Simulation summary

formula; space group; theory; result
La2AuS4; P21/c; r2SCAN shifted to the HSE06 gap; "refractive index at 589 nm in a direction 40° from the a axis 2.93; refractive index at 589 nm at 27° to the c axis 2.96; index of refraction for b-polarized light (589 nm) 2.97"
CeZnPO; No. 166; r2SCAN shifted to the HSE06 gap; "no(589 nm) 3.74; refractive index along the c axis at 589 nm 3.23"